{"formula": "Ge5Si", "sg": "R32", "case": "neutral interstitial Li atom, 48-atom cell", "xc": "DFT (PBEsol)", "computed electronic gap between occupied and empty levels [eV]": 0.000}
{"formula": "kesterite Ag2ZnSnS4", "case": "Pb replacing Sn, 1 in 4", "xc": "ωB97X", "computed electronic gap between occupied and empty levels [eV]": 5.500}
{"formula": "Ba3Mn2WO9", "sg": "P-3m1", "case": "neutral interstitial Li atom, 30-atom cell", "xc": "r²SCAN+rVV10", "computed electronic gap between occupied and empty levels [eV]": 0.000}
{"formula": "Cu2HfSe2Te", "sg": "P-1", "case": "I replacing Se (next to 3 Cu and 1 Hf), 1 in 8", "xc": "DFT (PBEsol)", "computed electronic gap between occupied and empty levels [eV]": 0.000}
{"formula": "hexagonal perovskite Ba5Ta4O15", "case": "Ge replacing O (site 3 of 3), 1 in 15", "xc": "PBEsol0", "computed electronic gap between occupied and empty levels [eV]": 0.000}
{"formula": "GeS2", "sg": "P4_2/nmc", "case": "Re replacing Ge, 1 in 8", "xc": "r²SCAN+SOC", "remark": "doubtful: the moment doesn't fit the electron count, so bands are partly filled on this k-mesh", "computed electronic gap between occupied and empty levels [eV]": 0.000}
{"formula": "Ta2Nb5N7", "sg": "P-6m2", "case": "C replacing N (site 3 of 4), 14.3% C", "xc": "hybrid DFT (HSE06)", "computed electronic gap between occupied and empty levels [eV]": 0.000}
{"formula": "Hg3ZnSe2Te2", "sg": "Pm", "xc": "DFT (LDA)", "computed electronic gap between occupied and empty levels [eV]": 0.000}
{"formula": "CsTlBr4", "sg": "P212121", "xc": "HISS", "computed electronic gap between occupied and empty levels [eV]": 3.524}
{"formula": "MgScNO", "sg": "P4/mmm", "case": "neutral O vacancy, 32-atom cell", "xc": "hybrid DFT (HSE06)", "computed electronic gap between occupied and empty levels [eV]": 0.909}
{"formula": "Sn2Ge2BSi7", "sg": "P1", "case": "middle pair", "xc": "r²SCAN+SOC", "computed electronic gap between occupied and empty levels [eV]": 0.000}
{"formula": "Na2LiTlCl6", "sg": "R3", "case": "neutral Na vacancy (site 1 of 2), 40-atom cell", "xc": "DFT (r2SCAN)", "remark": "doubtful: the cell's symmetry or starting geometry may have kept it from a lower structure", "computed electronic gap between occupied and empty levels [eV]": 0.000}